Calculated properties

According to HSE, N on O's site next to interstitial Cu in α-quartz SiO2 (space group P3221) (charge -1, spin 1/2, about C1 symmetry, nucleus: O with 2 Si at 1.59 to 1.65 Å, 3.7 Å from the atom with the most spin) (remark: this charge is never the stable one) has a p-orbital spin population in the atom's PAW sphere of 0.004 electrons. At the HSE level, a nitrogen substitutional on oxygen in alpha-quartz germanium dioxide (charge +1, spin 1, about C1 symmetry, nucleus: O with 2 Ge at 1.74 to 1.75 Å, 3.16 Å from the atom with the most spin) (remark: a lower, rearranged state exists) shows a p-orbital spin population in the atom's PAW sphere of 0.008 electrons. At the HSE level, a vacant nitrogen site in wurtzite aluminum nitride (space group P6<sub>3</sub>mc, hexagonal) (charge 0, spin 1/2, about Cs symmetry, nucleus: N with 4 Al at 1.88 to 1.89 Å, 3.74 Å from the atom with the most spin, mean of 2 alike) shows a p-orbital spin population in the atom's PAW sphere of 0.018 electrons. According to HSE, Rh on Ga's site in InGaZnO4 (space group P2/m) (Ga and Zn ordered in rows, charge +1, spin 1/2, about Cs symmetry, nucleus: O with 1 Rh at 1.86 Å and 2 Zn at 2.06 Å, 1.86 Å from the atom with the most spin) has a p-orbital spin population in the atom's PAW sphere of 0.086 electrons. At the HSE level, C on N's site next to a vacancy of N in Si2N2O (space group Cmc21) (charge +3, spin 1/2, about C1 symmetry, nucleus: O with 2 Si at 1.62 to 1.63 Å, 2.79 Å from the atom with the most spin) shows a p-orbital spin population in the atom's PAW sphere of 0.020 electrons. At the HSE level, a complex of a gallium substitutional on zinc and a vacant zinc site in B4 zinc oxide (charge +1, spin 1, about Cs symmetry, nucleus: O with 4 Zn at 1.95 to 1.99 Å, 3.02 Å from the atom with the most spin, mean of 2 alike) shows a p-orbital spin population in the atom's PAW sphere of 0.031 electrons. According to HSE, an interstitial iron atom in m-hafnium oxide (charge +2, spin 2, about Ci symmetry, nucleus: O with 1 Fe at 1.94 Å and 3 Hf at 2.16 to 2.21 Å, 1.94 Å from the atom with the most spin, mean of 2 alike) has a p-orbital spin population in the atom's PAW sphere of 0.069 electrons. According to HSE, a vacant boron site in zinc blende boron nitride (charge -1, spin 1, about Cs symmetry, nucleus: N with 4 B at 1.56 to 1.59 Å, 2.45 Å from the atom with the most spin, mean of 4 alike) has a p-orbital spin population in the atom's PAW sphere of 0.029 electrons. According to HSE, a complex of an iron substitutional on gallium and a vacant nitrogen site in wurtzite gallium nitride (space group P6<sub>3</sub>mc, hexagonal) (charge +3, spin 5/2, about C3v symmetry, nucleus: N with 1 Fe at 1.90 Å and 3 Ga at 1.94 to 2.00 Å, 1.9 Å from the atom with the most spin, mean of 3 alike) has a p-orbital spin population in the atom's PAW sphere of 0.120 electrons. At the HSE level, a vacancy of Al in α-Al2O3 (space group R-3c) (charge +3, spin 2, about C1 symmetry, nucleus: O with 3 Al at 1.88 to 1.96 Å, with the most spin, mean of 3 alike) (remark: a lower, rearranged state exists; the state is in doubt; the ground state is unsure) shows a p-orbital spin population in the atom's PAW sphere of 0.654 electrons. According to HSE, an interstitial platinum atom in beta-silicon nitride (space group P6<sub>3</sub>/m, hexagonal) (charge +1, spin 1/2, about Ci symmetry, nucleus: N with 3 Si at 1.74 to 1.75 Å, 2.67 Å from the atom with the most spin, mean of 2 alike) has a p-orbital spin population in the atom's PAW sphere of -0.005 electrons. At the HSE level, a magnesium substitutional on hafnium in ordered Hf<sub>0.5</sub>Zr<sub>0.5</sub>O<sub>2</sub> (space group Pc, monoclinic) (polar orthorhombic phase, Hf and Zr in alternate (001) planes, charge -1, spin 1/2, about C1 symmetry, nucleus: O with 1 Hf at 1.99 Å, 1 Zr at 2.08 Å and 1 Mg at 2.16 Å, 2.67 Å from the atom with the most spin) shows a p-orbital spin population in the atom's PAW sphere of 0.031 electrons. According to HSE, a complex of a titanium substitutional on indium and an oxygen self-interstitial in cubic indium oxide (charge 0, spin 1/2, on the In site with 6 O at a mean 2.19 Å, about C1 symmetry, nucleus: O with 1 Ti at 1.95 Å, 1 O at 2.04 Å and 2 In at 2.12 to 2.23 Å, 2.04 Å from the atom with the most spin) (remark: this charge is never the stable one) has a p-orbital spin population in the atom's PAW sphere of 0.395 electrons.